{"compound": "interface between NiAl(110) and Li2O(111) (antifluorite structure)", "method": "r2SCAN+rVV10", "remark": "this method failed a lab check: a work of adhesion's change between two substrates", "interface separation energy [J m-2]": 0.51, "Wad (capped at 2γ_metal) [J m-2]": 0.51, "Young–Dupré contact angle [degrees]": 138}
{"compound": "orthorhombic CaZrO3(010)/tetragonal SrTiN2(001) interface", "method": "r2SCAN+rVV10", "work of separation per unit area [J m-2]": 2.63, "shortest nearest-neighbor distance across the interface [angstrom]": 2.28, "interface dipole Δ [eV]": 2.27}
{"compound": "tetragonal Bi2O2Se(101)/wurtzite-kesterite Ag2ZnSiS4(010) interface", "method": "r2SCAN+rVV10", "work of separation per unit area [J m-2]": 0.53, "shortest nearest-neighbor distance across the interface [angstrom]": 1.94, "interface dipole Δ [eV]": -1.54}
{"compound": "orthorhombic Sc2Te3(001)/orthorhombic perovskite BaTiO3(010) interface", "method": "r2SCAN+rVV10", "work of separation per unit area [J m-2]": 1.28, "shortest nearest-neighbor distance across the interface [angstrom]": 1.92, "interface dipole Δ [eV]": 0.72}